Simulation summary

Within HSE06, manganese metavanadate (MnV2O6) (space group #162) is found to have a highest Mn on-site moment magnitude within atom-centered spheres of 4.11 μB.
intermetallic Y2ScAg (space group #123) was studied in r2SCAN, where its formation enthalpy equals -0.1 eV per atom.